Calculated properties

crystal & system & theory & remark & stable charge across the gap of amorphous InGaZnO4 [e] \\
\hline
missing O atom near the interface of amorphous SiO$_2$ with amorphous InGaZnO$_4$, atomistic model 2 & 5.7 Å into the a-SiO$_2$ from interface 2 & HSE & one site in one model; shallow levels aren't counted; includes a wider rearrangement of the stack & 2 \\
C on O's site near the interface of amorphous HfO2 on amorphous InGaZnO4 & 6.7 Å into the amorphous InGaZnO4 from interface 1 & HSE & one site in one model; shallow levels aren't counted; includes a wider rearrangement of the stack & 6 \\
Sn_Ga defect near the interface between amorphous Al$_2$O$_3$ and the amorphous InGaZnO$_4$ beneath it & 2.5 Å deep in the a-InGaZnO$_4$ layer measured from interface 2, bonded to 4 O & TASK & one site in one model; shallow levels aren't counted & 1 \\